Calculated properties

At the GGA-PBEsol level, V2SiGe (Pmc21) shows a crystallographic density Dx of 6.185 g/cm^3, an average nearest-neighbor distance ⟨dNN⟩ of 2.443 angstrom, a lattice parameter along the a axis of 3.851 angstrom, a unit-cell edge length b of 4.774 angstrom, a lattice parameter c of 5.918 angstrom and an average of the 7 shortest interatomic distances from the V site of 2.532 angstrom.